First-principles data

the fourth intermediate in the aqueous cleavage of the Si-N bond of Si(NH2)(OH)2-NH2 (a cluster model of silicon nitride) by OH⁻, 3 further explicit waters, etchant at 1 mol/L, associative path; at this point: adduct; ωB97M-V/SMD//B3LYP-D4; Si-N Wiberg bond order (bond to the leaving group): 0.39; intrinsic atomic orbital charge on the central Si: 1.80 e; intrinsic atomic orbital charge on the leaving N: -0.77 e
the third transition state in the aqueous cleavage of the Si-N bond of Si(OH)2-NH in the ring Si(OH)2NH(SiH2NH)2 (a cluster model of silicon nitride) by water (helped by H3PO4), 3 further explicit waters, etchant at 1 mol/L, associative path; at this point: H transfer; ωB97M-V/SMD//B3LYP-D4; Si-N Wiberg bond order (bond to the leaving group): 0.62; intrinsic atomic orbital charge on the central Si: 1.82 e; intrinsic atomic orbital charge on the leaving N: -1.10 e
the second intermediate in the aqueous cleavage of the Si-N bond of Si(NH2)3-NHSi(CH3)3 (a cluster model of SiCN) by water, 3 further explicit waters, in pure water, associative path; at this point: adduct; ωB97M-V/SMD//B3LYP-D4; Si-N Wiberg bond order (bond to the leaving group): 0.44; intrinsic atomic orbital charge on the central Si: 1.73 e; intrinsic atomic orbital charge on the leaving N: -0.92 e; Si-O Wiberg bond order (new bond): 0.74
sixth transition state in the aqueous cleavage of the Si-N bond of Si(NHSiH3)F2-NHSiH3 (a cluster model of silicon nitride) by water (helped by H3PO4), 3 further explicit waters, etchant at 1 mol/L, associative path; at this point: Si-O breaks and 3 H transfers; ωB97M-V/SMD//B3LYP-D4; Si-N Wiberg bond order (bond to the leaving group): 0.50; intrinsic atomic orbital charge on the central Si: 1.92 e; intrinsic atomic orbital charge on the leaving N: -0.93 e
fourth transition state in the aqueous cleavage of the Si-N bond of Si(NH2)3-N(SiH3)2 (a cluster model of silicon nitride) by HF2⁻ with NH4⁺, 3 further explicit waters, etchant at 1 mol/L, its parts already together, associative path; at this point: Si-N breaks and H transfer; ωB97M-V/SMD//B3LYP-D4; Si-N Wiberg bond order (bond to the leaving group): 0.09; intrinsic atomic orbital charge on the central Si: 1.89 e; intrinsic atomic orbital charge on the leaving N: -1.40 e
intermediate 2 of the aqueous Si(NH2)2F-NHSiH3 + HF2⁻ reaction (silicon nitride cluster model, Si–N cleavage), no further explicit waters, etchant at 1 mol/L, associative path; at this point: adduct; ωB97M-V/SMD//B3LYP-D4; Si-N Wiberg bond order (bond to the leaving group): 0.51; intrinsic atomic orbital charge on the central Si: 1.84 e; intrinsic atomic orbital charge on the leaving N: -1.00 e
fourth intermediate in the aqueous cleavage of the Si-N bond of SiH(NH2)2-NHSiH3 (a cluster model of hydrogen-rich nitride or polysilazane) by H3PO4, 3 further explicit waters, etchant at 1 mol/L, associative path; at this point: adduct; ωB97M-V/SMD//B3LYP-D4; Si-N Wiberg bond order (bond to the leaving group): 0.44; intrinsic atomic orbital charge on the central Si: 1.50 e; intrinsic atomic orbital charge on the leaving N: -0.93 e
transition state of the first step of aqueous silicon–nitrogen bond cleavage by HF in the silicon nitride model compound Si(OH)3–NHSiH3, 3 further explicit waters, etchant at 1 mol/L, associative path; at this point: Si-F forms; ωB97M-V/SMD//B3LYP-D4; Si-N Wiberg bond order (bond to the leaving group): 0.51; intrinsic atomic orbital charge on the central Si: 1.88 e; intrinsic atomic orbital charge on the leaving N: -0.94 e; Si-F Wiberg bond order (forming bond): 0.15